When a neutral As vacancy (site 1 of 3) in tetragonal In8As7Sb in P-4m2, tetragonal (32-atom supercell, referenced to the pure elements) is calculated with PET-OMAD-S+D3(BJ) (machine-learned potential), the defect formation energy is 2.13 eV.
When In-site Hf (site 1 of 2) in InSb-IV in Cmcm, orthorhombic (1 in every 12 substituted) is calculated with PBEsol, the unit-cell parameter a is 6.002 angstrom, the lattice parameter b is 6.135 angstrom, the unit-cell parameter c is 17.43 angstrom, the ⟨d⟩ from the doped site to its 8 NNs is 3.104 angstrom and the relative change in mean atomic volume is -1.843 %.
When a neutral Cd vacancy in CsRbCdHgSb2 in P3m1 (24-atom cell) is calculated with vdW-DF-cx, the theoretical highest occupied to lowest unoccupied eigenvalue gap is 0.000 eV.
When the (11-20) facet of hexagonal ZnPtBa in P63/mmc, hexagonal (thickness t = 6.6 Å) is calculated with r2SCAN+SOC, the workfunction is 2.91 eV.